First-principles data

We ran DD-PBE0 on HSE06 geometries on Au on Ga's site in wurtzite GaN in P63mc (charge +1, spin 3/2, about C3v symmetry, nucleus: Ga with 4 N at 1.94 to 1.96 Å, 3.23 Å from the atom with the most spin, mean of 3 alike) (remark: the isotropic part lacks core polarization) and found that its A_iso(⁶⁹Ga) is -15.8 MHz and its b(⁶⁹Ga) (axial hf term, A∥ = a + 2b) is 0.94 MHz.
When GeH4 on aminated monoclinic HfO2(001) bearing 3.8 nm⁻² bridging NH2 and 3.8 nm⁻² bridging OH (adsorbed as the whole molecule, 0.95 per square nanometre) is calculated with r2SCAN+rVV10 (remark: the surface is metastable, as it has a lower form), the surface preparation energy (distortion to the adsorption geometry) is 0.01 eV, the adsorbate deformation energy is 0.00 eV, the adsorbate-surface interaction energy relative to the deformed fragments is -0.34 eV, the Ec^nl contribution to E_ads is -0.20 eV, the change in zero-point energy upon adsorption is 0.03 eV and the highest harmonic wavenumber of the adsorbate is 2184 1/cm.
When an O atom (bonded to 1 In, 1 Ga and 2 Zn; 3.05 Å from the defect) at an O vacancy (charge +2; the missing O was bonded to 1 In and 2 Ga; nearest metals In at 2.2 Å, Ga at 2.4 Å, Ga at 2.8 Å, Ga at 2.9 Å and Zn at 3.0 Å) in amorphous multicomponent oxide with In, Ga and Zn cations in a mole ratio of 1:3:2 is calculated with r2SCAN (remark: not checked against measurements; a learned potential made the glass; without the cell's charged background, about 0.2 eV higher per unit of positive charge; with the core hole its sign may differ), the O 1s binding energy shift in the initial-state approximation, relative to the O mean in the pristine film is -0.04 eV and the initial-state oxygen 1s core-electron binding energy minus that of the same atom without the defect is 0.03 eV.
We ran optB88-vdW//rev-vdW-DF2 on the reaction Ru(cymene)(tmm)* → Ru(CH2C(CH)CH2)(cymene)* + H* on Ru(0001) precovered with 7.5 NH per nm² (1.59 nm² cell, cymene: p-cymene, tmm: trimethylenemethane) (remark: the same calculation in rev-vdW-DF2 missed its lab check on clean surfaces' barriers; the layer has a lower arrangement that the search missed; any barrier to entering the layer is left out) and found that its apparent activation barrier, referenced to the gas-phase reactant is -0.21 eV.
When tetragonal (P42/nmc) ZrO2 with Ge on 6.25% of the cation sites and Sn on 6.25% of the cation sites (stress-free, one quasi-random Zr28Ge2Sn2O64 cell) is calculated with r2SCAN (remark: not checked against measurements; the cell is held, and may deform if free), the average high-frequency dielectric constant ε∞ is 4.95.
We ran DD-PBE0 on interstitial O2 in a-InGaZnO with In:Ga:Zn = 1:4:1 (next to a void, where at charge 0 it settles as molecular O2 in the triplet state, one O lacking metal bonds and the other forming a 2.50 Å bond to In) (remark: a learned potential made the glass; not checked against measurements, and a related check on crystals missed; one site in one model) and found that its effective two-electron correlation energy (U_eff) is 0.17 eV.
We ran rev-vdW-DF2 on an ordered monolayer of the alcohol C18H38O (R-OH → RO* + ½ H2, R = octadecyl) on pristine Rh(111) (molecules packed at 4.02 per nm², 1 to a cell) and found that its number of gauche dihedrals in the tail chains is 0 per cell, its number of adsorbate–surface bonds averaged over the molecules is 3 per molecule and its average adsorbate–substrate bond length d(O–Rh) is 2.14 Å.
We ran rev-vdW-DF2 on CHC(C)NH/CoSi2(110) with mixed Co/Si termination and found that its C–N bond length in the adsorbate is 1.48 Å and its N–H bond length in the adsorbate is 1.03 Å.